Relaxed structures from a DFT study of the aqueous equilibrium [Pt(NH2OH)(H2O)3]²⁺ ⇌ [Pt(NH2OH)(OH)(H2O)2]⁺ + H⁺; ligand, in any protonation state: hydroxylamine

They can include metastable forms and fragments. Learned potentials proposed many of the starting structures.

A dissolved species (8 H, 1 N, 4 O and 1 Pt atoms, charge +1, singlet), relaxed in B3LYP-D4 in a continuum of water:
14
pbc="F F F"
Pt 0.117 0.098 -0.194
N -1.518 -0.342 0.918
O -1.998 -1.658 0.736
H -2.291 0.297 0.689
H -1.313 -0.227 1.92
O 1.786 0.538 -1.369
O -0.015 -1.763 -0.887
O 0.126 2.067 0.536
H -1.327 -2.034 0.086
H 2.62 0.452 -0.872
H 1.87 -0.069 -2.127
H 0.791 -2.242 -0.633
H 0.454 2.709 -0.119
H 0.699 2.172 1.317

A dissolved species (8 H, 1 N, 4 O and 1 Pt atoms, charge +1, singlet), relaxed in B3LYP-D4 in a continuum of water:
14
pbc="F F F"
Pt 0.065 0.178 -0.257
N -0.483 -1.239 1.085
O -1.782 -1.056 1.61
H -0.461 -2.173 0.653
H 0.169 -1.255 1.881
O 0.571 1.633 -1.667
O 1.93 -0.703 -0.654
O -1.718 0.996 0.08
H 1.866 -1.454 -1.271
H 1.281 2.225 -1.358
H -2.065 -0.196 1.17
H -0.183 2.215 -1.877
H -1.58 1.874 0.472
H 2.39 -1.045 0.133

A dissolved species (8 H, 1 N, 4 O and 1 Pt atoms, charge +1, singlet), relaxed in B3LYP-D4 in a continuum of water:
14
pbc="F F F"
Pt 0.254 0.095 0.165
N -1.339 -0.365 -1
O -1.157 -0.051 -2.365
H -1.547 -1.372 -0.947
H -2.178 0.137 -0.68
O -0.601 -0.712 1.904
O 1.093 0.808 -1.494
O 1.908 0.637 1.321
H -0.252 0.392 -2.356
H -0.728 -1.676 1.856
H -1.475 -0.338 2.116
H 1.218 1.765 -1.385
H 2.072 0.026 2.062
H 2.732 0.655 0.802

A dissolved species with 12 outer waters (32 H, 1 N, 16 O and 1 Pt atoms, charge +1, singlet), relaxed in B3LYP-D4 in a continuum of water:
50
pbc="F F F"
Pt -0.775 0.34 0.215
N -1.099 -1.171 1.53
O -1.339 -0.711 2.854
H -1.937 -1.697 1.242
H -0.283 -1.807 1.59
O -0.477 1.955 -1.066
O -0.105 -0.92 -1.284
O -1.569 1.529 1.634
H -0.787 -1.644 -1.407
H -0.13 2.699 -0.484
H -1.504 0.268 2.711
H -1.38 2.237 -1.416
H -1.067 2.36 1.676
H 0.783 -1.341 -1.079
O -3.829 -1.435 0.324
H -3.946 -0.456 0.353
H -4.718 -1.809 0.412
O -2.138 -2.598 -1.524
H -2.788 -2.2 -0.894
H -1.983 -3.496 -1.195
O 2.458 1.933 1.559
H 2.788 1.479 0.75
H 2.132 1.21 2.148
O -2.935 2.473 -1.845
H -3.424 2.136 -1.053
H -3.174 3.41 -1.915
O 1.612 -0.113 3.249
H 0.652 -0.051 3.396
H 1.699 -0.964 2.761
O 1.72 1.605 -2.737
H 1.544 0.897 -3.376
H 0.881 1.706 -2.234
O 1.484 -2.456 1.786
H 1.789 -3.32 2.099
H 1.869 -2.332 0.881
O 3.343 0.676 -0.771
H 4.273 0.832 -0.995
H 2.815 1.041 -1.53
O -3.966 1.361 0.452
H -3.145 1.536 0.993
H -4.704 1.766 0.933
O 0.497 3.585 0.747
H 0.881 4.448 0.532
H 1.252 3.018 1.071
O 2.296 -1.834 -0.702
H 2.715 -2.447 -1.353
H 2.801 -0.983 -0.732
O 3.362 -3.619 -2.491
H 3.239 -3.349 -3.415
H 4.32 -3.746 -2.401
